DFT results

formula; symmetry; method; result
Cl4CsLi2Tl; #115; r²SCAN with spin-orbit coupling; "VB-edge spin splitting Δ_v from r2SCAN 16 meV; r2SCAN spin splitting at the conduction band minimum 2 meV; r2SCAN Rashba coefficient α_R at the CBM 0.10 eV Å; proportion of conduction band edge spin polarization along one axis, r2SCAN meta-GGA 50 %; r2SCAN overall share of conduction-band-edge spins along a single axis 50 %"
Cd3PI3; Pm; r²SCAN with spin-orbit coupling; "VB-edge spin splitting Δ_v from r2SCAN 1 meV; r2SCAN Rashba coefficient α_R at the valence band maximum 0.14 eV Å; r2SCAN share of the spin texture along one axis near the VBM 99 %; overall single-axis fraction of the VBM spin texture (r2SCAN) 90 %; r2SCAN spin splitting at the conduction band minimum 3 meV"
AlGeTe; #166; r²SCAN with spin-orbit coupling; "VB-edge spin splitting Δ_v from r2SCAN 0.000 meV; r2SCAN Rashba coefficient α_R at the valence band maximum 0.00 eV Å; r2SCAN spin splitting at the conduction band minimum 0.000 meV; r2SCAN Rashba coefficient α_R at the CBM 0.00 eV Å; valley splitting at the valence band maximum (r2SCAN) 0.000 meV"
BaO6PbZr2; #146; r²SCAN with spin-orbit coupling; "VB-edge spin splitting Δ_v from r2SCAN 4 meV; CBM split-off energy calculated with r²SCAN 0.074 eV; r2SCAN spin splitting at the conduction band minimum 7 meV; r2SCAN Rashba coefficient α_R at the CBM 0.17 eV Å; proportion of conduction band edge spin polarization along one axis, r2SCAN meta-GGA 50 %"
Bi2IInSe4; #160; r²SCAN with spin-orbit coupling; "VB-edge spin splitting Δ_v from r2SCAN 110 meV; r2SCAN spin splitting at the conduction band minimum 371 meV; r2SCAN Rashba coefficient α_R at the CBM 2.59 eV Å; proportion of conduction band edge spin polarization along one axis, r2SCAN meta-GGA 50 %; r2SCAN overall share of conduction-band-edge spins along a single axis 50 %"
Au3ClRb4; #229; r²SCAN with spin-orbit coupling; "VB-edge spin splitting Δ_v from r2SCAN 0.000 meV; r2SCAN Rashba coefficient α_R at the valence band maximum 0.00 eV Å; CBM split-off energy calculated with r²SCAN 0.128 eV; r2SCAN spin splitting at the conduction band minimum 0.000 meV; r2SCAN Rashba coefficient α_R at the CBM 0.00 eV Å"
InSiTe3; #148; r²SCAN with spin-orbit coupling; "VB-edge spin splitting Δ_v from r2SCAN 0.000 meV; r2SCAN Rashba coefficient α_R at the valence band maximum 0.00 eV Å; r2SCAN spin splitting at the conduction band minimum 0.000 meV; r2SCAN Rashba coefficient α_R at the CBM 0.00 eV Å; valley splitting at the valence band maximum (r2SCAN) 0.000 meV"
Rb2TlIBr2; P-3m1; r²SCAN with spin-orbit coupling; "VB-edge spin splitting Δ_v from r2SCAN 0.000 meV; r2SCAN Rashba coefficient α_R at the valence band maximum 0.00 eV Å; r2SCAN spin splitting at the conduction band minimum 0.000 meV; r2SCAN Rashba coefficient α_R at the CBM 0.00 eV Å; valley splitting at the valence band maximum (r2SCAN) 0.000 meV"
B3BiCd4O10; #8; r²SCAN with spin-orbit coupling; "VB-edge spin splitting Δ_v from r2SCAN 6 meV; r2SCAN spin splitting at the conduction band minimum 51 meV; r2SCAN Rashba coefficient α_R at the CBM 0.61 eV Å; proportion of conduction band edge spin polarization along one axis, r2SCAN meta-GGA 97 %; r2SCAN overall share of conduction-band-edge spins along a single axis 82 %"
CsGeI3; Pmn21; r²SCAN with spin-orbit coupling; "VB-edge spin splitting Δ_v from r2SCAN 0.000 meV; r2SCAN Rashba coefficient α_R at the valence band maximum 0.04 eV Å; r2SCAN spin splitting at the conduction band minimum 71 meV; r2SCAN Rashba coefficient α_R at the CBM 1.96 eV Å; proportion of conduction band edge spin polarization along one axis, r2SCAN meta-GGA 97 %"
Br4Na2Pd; #12; r²SCAN with spin-orbit coupling; "VB-edge spin splitting Δ_v from r2SCAN 0.000 meV; r2SCAN Rashba coefficient α_R at the valence band maximum 0.00 eV Å; r2SCAN spin splitting at the conduction band minimum 0.000 meV; r2SCAN Rashba coefficient α_R at the CBM 0.00 eV Å; valley splitting at the valence band maximum (r2SCAN) 0.000 meV"
AgBiHgI6; #5; r²SCAN with spin-orbit coupling; "VB-edge spin splitting Δ_v from r2SCAN 6 meV; r2SCAN Rashba coefficient α_R at the valence band maximum 0.12 eV Å; r2SCAN share of the spin texture along one axis near the VBM 76 %; overall single-axis fraction of the VBM spin texture (r2SCAN) 70 %; r2SCAN spin splitting at the conduction band minimum 279 meV"
AgRhS2; #160; r²SCAN with spin-orbit coupling; "VB-edge spin splitting Δ_v from r2SCAN 6 meV; r2SCAN spin splitting at the conduction band minimum 13 meV; valley splitting at the valence band maximum (r2SCAN) 6 meV"
Ga7Ge2Sb9H2; Amm2; r²SCAN with spin-orbit coupling; "VB-edge spin splitting Δ_v from r2SCAN 7 meV; r2SCAN Rashba coefficient α_R at the valence band maximum 0.62 eV Å; r2SCAN share of the spin texture along one axis near the VBM 99 %; overall single-axis fraction of the VBM spin texture (r2SCAN) 99 %; r2SCAN spin splitting at the conduction band minimum 9 meV"
F7GaHg3O; #156; r²SCAN with spin-orbit coupling; "VB-edge spin splitting Δ_v from r2SCAN 24 meV; r2SCAN Rashba coefficient α_R at the valence band maximum 0.15 eV Å; r2SCAN spin splitting at the conduction band minimum 1 meV; r2SCAN Rashba coefficient α_R at the CBM 0.08 eV Å; proportion of conduction band edge spin polarization along one axis, r2SCAN meta-GGA 50 %"
Li2BiCuI6; R3; r²SCAN with spin-orbit coupling; "VB-edge spin splitting Δ_v from r2SCAN 2 meV; r2SCAN Rashba coefficient α_R at the valence band maximum 0.01 eV Å; r2SCAN spin splitting at the conduction band minimum 20 meV; r2SCAN Rashba coefficient α_R at the CBM 0.25 eV Å; proportion of conduction band edge spin polarization along one axis, r2SCAN meta-GGA 45 %"
NiGeS; R3; r²SCAN with spin-orbit coupling; "VB-edge spin splitting Δ_v from r2SCAN 20 meV; r2SCAN spin splitting at the conduction band minimum 15 meV; valley splitting at the valence band maximum (r2SCAN) 20 meV"